Calculated properties

- Ca₃YPt₄ (I4/mmm, no. 139), neutral Va_Y defect, 32-atom host supercell, chemical potentials taken from the elemental phases: DFT-PBEsol (remark: doubtful) formation enthalpy 4.6 eV
- In₃Al₂PSb₄ (R3m, no. 160), (11-20) surface plane, slab thickness = 4.4 Å: r2SCAN+D4+SOC (remark: doubtful: it includes the strain energy of another functional's geometry) surface formation energy 0.5 J m-2
- RhPdBi₄ (P4/mmm, no. 123), (101) surface plane, slab thickness = 7.7 Å: HSE12s work function Φ 4.3 eV
- SrNbIr₂Al (I-4m2, no. 119), W_Nb defect, substitution level 1/5: SG4 energy of substitution 0.9 eV